Within r2SCAN+rVV10, a surface O atom (bonded to H and Al, and to Zr of the adsorbate; donating an H bond to O; level with the adsorbate-free surface's top heavy atom; one of 2 alike) beside intact adsorbed ZrCl4 on AlN(10-10), with one OH on each top Al and one H on each top N (coverage 1.08 per nm²) (remark: the surface is metastable, as it has a lower form) is found to have a bond distance R(O–H) of 0.98 Å, a bond distance R(O–Al) of 1.77 Å, a distance from surface O to the bonded Zr atom of the adsorbate of 2.26 Å and a H-to-acceptor separation in the H bond donated to oxygen of 1.93 Å. Within r2SCAN+rVV10, a surface O atom (bonded to H and In, and to Ga of the adsorbate; 0.8 Å above the adsorbate-free surface's top heavy atom) beside the adsorbed product of the step O-GaEt2* + H2O → O-GaEt(OH)* + C2H6 (earlier: GaEt3 binds at O-H and loses Et as C2H6) on hydroxylated bixbyite In2O3(111), with 3.4 bridging OH per nm² (coverage 0.56 per nm²) (remark: the product may have lower forms) is found to have a bond distance R(O–H) of 0.97 Å, a bond distance R(O–In) of 2.20 Å and a distance from surface O to the bonded Ga atom of the adsorbate of 1.93 Å.